First-principles data

In in Fddd, no. 70 / DFT-r2SCAN / volume-normalised absorption cross-section of a small spherical particle in water over 400–700 nm: 3.9 μm²/μm³ / volume-normalised absorption cross-section of a small spherical particle in water over 700–1350 nm: 1.1 μm²/μm³
YTiRh2 in P4/mmm, no. 123 / DFT-r2SCAN / volume-normalised absorption cross-section of a small spherical particle in water over 400–700 nm: 13 μm²/μm³ / volume-normalised absorption cross-section of a small spherical particle in water over 700–1350 nm: 5.8 μm²/μm³
Ca3CuGa3Ge2 in P-62m, no. 189 / DFT-r2SCAN / volume-normalised absorption cross-section of a small spherical particle in water over 400–700 nm: 14 μm²/μm³ / volume-normalised absorption cross-section of a small spherical particle in water over 700–1350 nm: 4.0 μm²/μm³
Ba2AmOsO6 in Fm-3m, no. 225 / DFT-r2SCAN / volume-normalised absorption cross-section of a small spherical particle in water over 400–700 nm: 4.6 μm²/μm³ / volume-normalised absorption cross-section of a small spherical particle in water over 700–1350 nm: 9.1 μm²/μm³